| Compound | Space group | Functional | Shear modulus [GPa] | Young's modulus [GPa] |
|---|---|---|---|---|
| MgGeTeO6 | P-31c | r2SCAN | 79 | 199 |
| LuSbS3 | P21/m | r2SCAN+D4 | 18 | 46 |